DFT results

RPBE gives the neutral nickel vacancy in ilmenite-type MnNiO$_3$ (supercell of 40 atoms) a net spin magnetization integrated over the cell of 8 Bohr magnetons and a largest local magnetic moment (spin contribution) of 2.536 Bohr magnetons.